Calculated properties

## NiSi (Pnma), randomly placed interstitial C atoms, 3.1 per 100 lattice sites, begun on the site that a learned potential chose
r²SCAN on PBEsol geometries results
remark: the interstitials may not be on their most stable site; many defects may have changed form on relaxing
change in energy per interstitial (if begun instead on the site that a DFT search chose): -0.12 eV